First-principles data

Crystal & Space group & System & Method & Result \\
\hline
magnetite (iron(II,III) oxide) & Fd-3m, no. 227 & shear strain of +1.5% between the [110] and [001] directions & DFT (PBEsol) & theoretical band gap 0.00 eV \\
La2Ni2In & P4/mbm & +3.6% biaxial strain in the (100) plane & r2SCAN meta-GGA & density of states within about 0.2 eV of the Fermi level 0.739 states/eV per atom; energy relative to the unstrained cell 13.92 meV/atom; mean in-plane stress, positive in tension 2.800 GPa \\